Computed values

At the RPBE-D3(0) on r2SCAN+rVV10 geometries level, one NO molecule on free-standing monolayer H-phase MoS2 with a seven-atom vacancy of one Mo and its six S neighbours (in its physisorption well) (remark: the molecule can also react with the sheet) shows a magnetic moment from the integrated net spin density of 6.72 μ_B.
At the r2SCAN level, an interstitial W atom in a-SiC:H with 42% H (charge 0, mean over cells' lowest sites) (remark: the glass is a bond-switching model) shows a spin moment of the whole cell (N↑ − N↓) of 0.0 μ_B.
At the HSE06 level, interstitial H near the interface of amorphous ZrO2 on amorphous Al2O3 (1.4 Å into the amorphous Al2O3 from interface 2, bonded to 1 O at charge +1, bonded to 1 Zr at charge -1) (remark: one site in one model; its depth differs with its charge) shows a net spin polarization N↑ − N↓ in charge state +1 of 0.00 μ_B, a H–O bond length, the shortest bond of the H atom, in charge state +1 of 0.978 Å and an intrinsic atomic orbital (IAO) partial charge of H in charge state +1 of 0.39 e.
According to HSE06, interstitial B inside the layer in free-standing monolayer 1T-HfS2 (remark: such sites, shapes and spins missed their lab check) has a net spin polarization N_↑ − N_↓ in the 0 charge state of 1 μ_B, a nearest-neighbor distance of the B atom (to S) in the 0 charge state of 1.90 Å, a Bader net charge on boron in charge state 0 of 0.61 e, a net spin polarization N_↑ − N_↓ in the -1 charge state of 0.0 μ_B, a nearest-neighbor distance of the B atom (to S) in the -1 charge state of 1.84 Å and a Bader net charge on boron in charge state -1 of 0.32 e.
According to HSE06, an As dangling bond (backed by one As, one Ga and one In) with added SH near the interface of Al2O3 on As-terminated In0.5Ga0.5As(001) (0.9 Å into the In0.5Ga0.5As from interface 1, the upper As-terminated (001) face of In0.5Ga0.5As against Al2O3) (remark: one site in one model; the passivant also bonds to other atoms) has a net spin polarization N↑ − N↓ in charge state 0 of 0.00 μ_B.
According to HSE06, Ti on Si's site near the interface of SiO2 on Si0.75Ge0.25(001) strained to Si (1.3 Å into the amorphous SiO2 from interface 1, at a site bonded to 4 O) (remark: one site in one model) has a net spin polarization N↑ − N↓ in charge state 0 of 0.00 μ_B, a Ti–O bond length, the shortest bond of the Ti atom, in charge state 0 of 1.774 Å and an intrinsic atomic orbital (IAO) partial charge of Ti in charge state 0 of 1.57 e.
At the HSE06 level, interstitial H near SiO2 on polar Al0.25Ga0.75N faces (3.6 Å into the amorphous SiO2 from interface 2, the N face, (000-1), of Al0.25Ga0.75N against SiO2, bonded to 1 O at charge +1, bonded to 1 Ga at charge -1) (remark: one site in one model) shows a net spin polarization N↑ − N↓ in charge state +1 of 0.00 μ_B, a H–O bond length, the shortest bond of the H atom, in charge state +1 of 0.982 Å and an intrinsic atomic orbital (IAO) partial charge of H in charge state +1 of 0.41 e.
At the HSE06 level, interstitial C near the interface of SiO2 on 4H-SiC(1-100) (1.0 Å into the amorphous SiO2 from interface 2, bonded to 1 C + 1 O at charge +2, bonded to 1 C + 1 O + 1 Si at charge -2) (remark: one site in one model; the defect moves or rebonds away from this site) shows a net spin polarization N↑ − N↓ in charge state 0 of 0.00 μ_B, a C–O bond length, the shortest bond of the C atom, in charge state 0 of 1.218 Å and an intrinsic atomic orbital (IAO) partial charge of C in charge state 0 of 0.58 e.